First-principles data

When an ordered alloy formed by replacing 1 out of every 16 Si atoms with B in Si in Fd-3m (neutral Si15B supercell, space group F-43m, uniaxial tension along [111], all other stress components relaxed) is calculated with DFT-PBEsol, the true tensile stress (at 15% tensile strain) is 20.0 GPa, the true tensile stress (at 17.5% tensile strain) is 20.9 GPa, the true tensile stress (at 18.8% tensile strain) is 20.7 GPa, the true tensile stress (at 19.1% tensile strain) is 20.4 GPa, the true tensile stress (at 19.4% tensile strain) is 21.2 GPa and the true tensile stress (at 20% tensile strain) is 19.8 GPa.